| formula | system | method | remark | r(F-Zn) [angstrom] | bond length between surface F and adsorbate Ta [angstrom] |
|---|---|---|---|---|---|
| wurtzite ZnO(10-10) face after fluorination to 11.9 F atoms per nm² | surface F atom (bonded to Zn, and to Ta of the adsorbate; 1.0 Å below the adsorbate-free surface's top heavy atom) beside reacted TaCl5 (split into Cl4Ta (on F, O and Zn) and Cl (on Zn)), coverage = 0.75/nm2 | r²SCAN+rVV10 | the surface is metastable, as it has a lower form; other products may be lower | 2.08 | 1.96 |